SrCuO6I in P312, #149, uniaxial [1-100] strain of -0.75%
functional: DFT-r2SCAN
volume: 13.6 Å³ per atom

KMg2BO3Br2 in R32, #155
functional: MS1
orientationally averaged effective hole mass (harmonic average): 2.418 m_e